[PBEsol ΔSCF on r²SCAN+rVV10 geometries] hydroxyl-covered monoclinic HfO₂(-111) with OH densities of 2.3 nm⁻² (terminal) and 2.3 nm⁻² (bridging), Cr atom (in C5CrO5; bonded to 5 C, and to O of the surface) of the adsorbed product of the step Cr(CO)6 → Cr(CO)5* + CO, surface concentration Γ = 0.76 nm⁻² (remark: not checked against measurements; the product may have lower forms; less sure for a transition metal in a compound): Cr 2p3/2 CLS relative to Cr coordinated to 6 C in an isolated Cr(CO)₆ molecule = -1.38 eV
[r2SCAN meta-GGA] Si₂Zr [Cmcm, no. 63], Si vacancy hopping, self-diffusion, c the shortest and b the longest axis (remark: not checked against measurements; activation energies built on it missed their lab check): migration energy along [001] = 1.35 eV, upper bound on the 3D migration barrier = 1.58 eV